{"formula": "C3NbTi5", "sg": "P31m", "xc": "PET-OMAD-S (machine-learned potential)", "remark": "without LO-TO splitting", "maximum zone-center phonon frequency (no LO-TO splitting) [1/cm]": 672}